Computed values

compound  case  method  nearest-neighbour Al_ads–Ni_surf distance [angstrom]  shortest adsorbate-surface Al-Al bond length [angstrom]  nearest-neighbour C_ads–Al_surf distance [angstrom]  maximum Al-C bond length within the adsorbate [angstrom]
Al(CH₃)₃ adsorbed on the mixed aluminum/nickel-terminated (110) face of NiAl already covered with 5.3 CH₃ species per square nanometer  lateral cell area: 0.94 nm²  rev-vdW-DF2  2.41  2.85  2.18  2.31